Computed values

r²SCAN predicts that Zr3Ta3N [Fd-3m] has a formation enthalpy of -0.51 eV atom⁻¹.
r²SCAN gives HfIrCu [Pnma] a formation enthalpy of -0.57 eV atom⁻¹.
r²SCAN gives Y4Se3 [Cmmm] a formation enthalpy of -1.70 eV atom⁻¹.
HSE gives LiSbO3 [Pnna] a formation enthalpy of -1.71 eV atom⁻¹.